Calculated properties

Within r2SCAN, low carnegieite (NaAlSiO4) is found to have a bulk modulus of 60 GPa. In the lab, NaAlSiO4 (calcium ferrite type, Pnma) shows a bulk modulus of 185 GPa (polycrystal, third-order Birch-Murnaghan fit, K' refined, diamond anvil cell XRD).

Within r2SCAN with spin–orbit coupling, monoclinic CsZn5Cl11 (No. 12) is found to have a hole-band spin splitting of 0.00 meV, a valence-band linear Rashba/Dresselhaus spin-splitting coefficient of 0.00 eV Å, a CB spin splitting of 0.00 meV and a coefficient α of the linear-in-k spin splitting in the conduction band of 0.00 eV Å.

tetragonal LiHf2Al9 (No. 123) was studied in r2SCAN, where its ΔEf equals -0.31 eV per atom.

Within r2SCAN, tetragonal Pt4AgAu4 (No. 139) is found to have a mean atoms-in-molecules (AIM) basin volume for Pt of 16.6 Å3, a mean atoms-in-molecules (AIM) basin volume for Ag of 14.4 Å3 and a mean atoms-in-molecules (AIM) basin volume for Au of 16.8 Å3.

Within HSE06, monoclinic C12H8O2N4 (No. 12) is found to have a calculated smallest direct gap of 2.23 eV and a bandgap calculated with spin–orbit coupling (SOC) of 2.00 eV.

Within r2SCAN+rVV10, monoclinic Y6As2TeSe3 (No. 12) is found to have an unscreened plasma frequency of 3.46 eV, an rms band velocity at the Fermi level of 5.71 ×10⁵ m/s, a ρλ of 24.8 ×10⁻¹⁶ Ω m², a min. plasma freq. of 2.92 eV, a maximum plasma energy ħω_p of 4.06 eV and a ρ0λ along the best axis of 18.9 ×10⁻¹⁶ Ω m².

Li6OsO6 (R-3) was studied in r2SCAN, where its mean atoms-in-molecules (AIM) basin volume for Li equals 3.0 Å3, its mean atoms-in-molecules (AIM) basin volume for Os equals 9.9 Å3 and its mean atoms-in-molecules (AIM) basin volume for O equals 15.3 Å3.

triclinic C3H4N8O4 (No. 2) was studied in r2SCAN+rVV10, where its me* (DOS) equals 7.1 m_0, its effective density of states in the conduction band at 300 K equals 4.8e+20 cm^-3, its energy distance from the lowest conduction band to the next equals 0.04 eV, its hole effective mass mh* equals 31 m_0, its valence band DOS mass equals 17 m_0 and its valence-band effective DOS at 300 K equals 1.8e+21 cm^-3.

Ca2NiMnO6 (P312) was studied in r2SCAN+U, where its me* equals 3.60 m_0.

K2Be2O3 (P21/c) was studied in r2SCAN, where its me* (DOS) equals 0.50 m_0, its effective density of states in the conduction band at 300 K equals 8.9e+18 cm^-3, its energy distance from the lowest conduction band to the next equals 1.46 eV, its hole effective mass mh* equals 2.3 m_0, its valence band DOS mass equals 2.6 m_0 and its valence-band effective DOS at 300 K equals 1.1e+20 cm^-3.

zinc silicate-III was studied in HSE06, where its calculated bandgap equals 4.71 eV. Measurements on Zn2SiO4 (willemite, R-3) find a band gap of 5.4 eV.

Within r2SCAN, AuCu3-type uranium trialuminide is found to have a U-site μ_spin magnitude (incl. SOC) of 2.17 μ_B.

Within r2SCAN, BaPt4B (P6/mmm) is found to have a N_5d(EF) of Ba in states/(eV·Ba atom) of 0.081, a N_5d(EF) of Pt in states/(eV·Pt atom) of 0.44 and a N_2p(EF) of B in states/(eV·B atom) of 0.18.

tetragonal La3CuZn2 (No. 123) was studied in r2SCAN, where its reflectance dip wavelength equals 670 nm and its dip reflectivity R_dip equals 57 %.

monoclinic PdAuZn6 (No. 12) was studied in r2SCAN, where its ratio of absorption cross-section to particle volume for a small sphere suspended in water at wavelengths of 400 to 700 nm equals 15 μm²/μm³ and its ratio of absorption cross-section to particle volume for a small sphere suspended in water at wavelengths of 700 to 1350 nm equals 2.8 μm²/μm³.

Within r2SCAN+U, monoclinic ZnVAs2O7 (No. 14) is found to have a volume magnetization μ0M of 0.082 T.